Simulation summary

At the DFT-r2SCAN level, tantalum hopping between interstitial positions in monoclinic zirconia (path: the lowest for long-range travel along one line, charge +2) (remark: a rival form or path lies close; the supercell may bias an open shell's anisotropy; a doubtful electronic state; not checked against measurements) shows a migration barrier at a hydrostatic volume change of -1.5% of 2.681 eV, a migration barrier at a hydrostatic volume change of +1.5% of 2.687 eV, a migration barrier at +2% biaxial strain in the (001) plane of 2.442 eV, a migration barrier at -1% strain under uniaxial stress along [100] of 2.648 eV and a migration barrier at +1% strain under uniaxial stress along [100] of 2.696 eV.
At the DFT-r2SCAN level, helium hopping between interstitial positions in rock-salt magnesium oxide (path: the lowest for long-range travel, charge 0) (remark: not checked against measurements) shows a migration barrier at a hydrostatic volume change of -1.5% of 0.838 eV, a migration barrier at a hydrostatic volume change of +1.5% of 0.736 eV, a migration barrier at -2% biaxial strain in the (001) plane in the most favourable orientation of 0.670 eV, a migration barrier at +2% biaxial strain in the (001) plane in the most favourable orientation of 0.440 eV, a migration barrier at -1% strain under uniaxial stress along [110] in the most favourable orientation of 0.771 eV and a migration barrier at +1% strain under uniaxial stress along [110] in the most favourable orientation of 0.658 eV.
At the DFT-r2SCAN level, magnesium hopping between interstitial positions in zinc-blende aluminum arsenide (space group F-43m) (path: the lowest for long-range travel, charge +2) (remark: not checked against measurements) shows a migration barrier at a hydrostatic volume change of -1.5% of 1.091 eV, a migration barrier at a hydrostatic volume change of +1.5% of 1.046 eV, a migration barrier at -2% biaxial strain in the (001) plane in the most favourable orientation of 1.092 eV, a migration barrier at +2% biaxial strain in the (001) plane in the most favourable orientation of 1.029 eV, a migration barrier at -1% strain under uniaxial stress along [110] in the most favourable orientation of 1.058 eV and a migration barrier at +1% strain under uniaxial stress along [110] in the most favourable orientation of 1.044 eV.
According to DFT-r2SCAN, vacancy-assisted diffusion of substitutional tellurium on carbon sites in cubic diamond (carbon) (path: the lowest for long-range travel, charge 0) (remark: depends on the cell's size; a rival form or path lies close; this method missed its lab check) has a migration barrier at a hydrostatic volume change of -1.5% of 10.852 eV, a migration barrier at a hydrostatic volume change of +1.5% of 10.563 eV, a migration barrier at -2% biaxial strain in the (001) plane in the most favourable orientation of 10.547 eV, a migration barrier at +2% biaxial strain in the (001) plane in the most favourable orientation of 9.759 eV, a migration barrier at -1% strain under uniaxial stress along [110] in the most favourable orientation of 10.499 eV and a migration barrier at +1% strain under uniaxial stress along [110] in the most favourable orientation of 10.519 eV.